First-principles data

MACE-MPA-0 (machine-learned potential) run on Zr2Al [I4/mcm], +1.5% uniaxial strain along [100] (remark: without LO-TO splitting) finished: highest phonon wavenumber at q = 0 (without LO–TO splitting) = 238 cm⁻¹
DFT (PBEsol) run on Hf3ZnAl2 [P4/mmm] finished: ΔHf = -0.31 eV atom⁻¹
DFT (PBEsol) run on Ti3P [Pm-3n] (remark: doubtful) finished: electron-phonon coupling constant λ = 1.568, electron mean free path (EMFP) at 300 K = 0.808 nm
DFT (PBEsol) run on FeAl [Imma] (remark: without LO-TO splitting) finished: highest phonon wavenumber at q = 0 (without LO–TO splitting) = 385 cm⁻¹